{"compound": "AuInSnTe4", "space_group": "I-4, tetragonal", "system": "temperature: 900, bands: hse06, carriers: electrons, doping: 19", "method": "r²SCAN's bands fitted to HSE06's (with spin-orbit coupling)", "SOC-included HSE06 gap of the input bands [eV]": 0.64}
{"compound": "Hg3ZnS4", "space_group": "P3121", "method": "r²SCAN's bands fitted to HSE06's (with spin-orbit coupling)", "SOC-included HSE06 gap of the input bands [eV]": 1.38}
{"compound": "BiGeInSnTe6", "space_group": "P-3, trigonal", "system": "temperature: 900, bands: hse06, carriers: electrons, doping: 19", "method": "r²SCAN's bands fitted to HSE06's (with spin-orbit coupling)", "SOC-included HSE06 gap of the input bands [eV]": 0.85}
{"compound": "AgGaSTe", "space_group": "Pna2_1, orthorhombic", "system": "temperature: 900, bands: hse06, carriers: electrons, doping: 19", "method": "r²SCAN's bands fitted to HSE06's (with spin-orbit coupling)", "SOC-included HSE06 gap of the input bands [eV]": 1.62}
{"compound": "BaH3Li", "space_group": "Pm-3m, cubic", "system": "temperature: 900, bands: hse06, carriers: holes, doping: 19", "method": "r²SCAN's bands fitted to HSE06's (with spin-orbit coupling)", "SOC-included HSE06 gap of the input bands [eV]": 3.27}
{"compound": "Co3RhSn3Ge3Te6", "space_group": "R3", "method": "r²SCAN's bands fitted to HSE06's (with spin-orbit coupling)", "SOC-included HSE06 gap of the input bands [eV]": 0.83}
{"compound": "LaSe2Tl", "space_group": "Fd-3m, cubic", "system": "temperature: 600, bands: hse06, carriers: holes, doping: 19", "method": "r²SCAN's bands fitted to HSE06's (with spin-orbit coupling)", "SOC-included HSE06 gap of the input bands [eV]": 1.94}
{"compound": "Mg2GeSe4", "space_group": "Pnma", "method": "r²SCAN's bands fitted to HSE06's (with spin-orbit coupling)", "SOC-included HSE06 gap of the input bands [eV]": 2.30}